Simulation summary

1. a-SiO₂ with 4.1 OH/nm², etch step (*O)2Si(OH)2 + HF(g) → (*O)2SiF(OH) + H2O(g) (HF replacing OH, with a neighbouring group of the surface as the proton's relay), initial Si site coordination: 4 O at 1.60/1.63/1.64/1.64 Å, A_cell = 1.45 nm²: rev-vdW-DF2//r2SCAN+rVV10 (remark: not checked against measurements; a better way to the gas may need less; one patch of a glass that a learned potential made; one site of one small amorphous model; the surface is metastable, as it has a lower form) energy of the desorbed gaseous product relative to its adsorbed state 0.14 eV
2. OH/H-terminated Si(100)-(2×1), one OH and one H per dimer, with the OH groups all on one side of the row, etch step (*Si)2(*SiH)Si(OH) + H2O(g) + H2O(g) → (*Si)(*SiH)Si(OH)2 + *SiH + H2O(g) (H2O breaking the Si-Si back bond, with a second H2O as the proton's relay), surface unit cell of 1.18 nm²: ωB97M-V//r2SCAN+rVV10 with a CCSD(T) cluster correction (remark: not checked against measurements; a better way to the gas may need less) energy of the desorbed gaseous product relative to its adsorbed state 0.54 eV